Simulation summary

crystal, system, method, remark, result
a-ZrO2/a-Al2O3 interface with a nearby oxygen vacancy, "0.1 Å into the amorphous Al2O3 from interface 1, at a site bonded to 2 Al + 1 Zr", HSE06, one site in one model; one charge is only metastable; the glass itself may hold the carrier; this method missed its lab check, -1/-2 CTL referenced to the VBM of amorphous ZrO2 5.20 eV; trap level (-1/-2) below E_C of a-ZrO2 -0.14 eV; -1/-2 CTL referenced to the VBM of amorphous Al2O3 5.25 eV; trap level (-1/-2) below E_C of a-Al2O3 0.19 eV
defect complex V_O + 2 H near the heterointerface of an amorphous ZrO2 film on amorphous SiO2, 0.3 Å into the amorphous ZrO2 from interface 1, r²SCAN, one site in one model; a metastable level in HSE06; the passivant doesn't stay bonded at the defect; the defect moves or rebonds away from this site; a nearby site is lower; a lower state of another sort isn't counted; an unsure charge correction; the same calculation in HSE06 missed its lab check, +4/+3 CTL referenced to the VBM of amorphous ZrO2 2.99 eV